{"formula": "antimony oxybromide (SbOBr)", "sg": "Pbcm, #57", "xc": "r2SCAN+rVV10", "D_calc [g/cm3]": 5.11, "energy relative to competing phases [meV per atom]": 92, "cohesive energy per atom [eV per atom]": 3.42}
{"formula": "LiCdBSe3", "sg": "P21, #4", "xc": "r2SCAN+rVV10", "D_calc [g/cm3]": 4.45, "energy relative to competing phases [meV per atom]": 78, "cohesive energy per atom [eV per atom]": 3.51}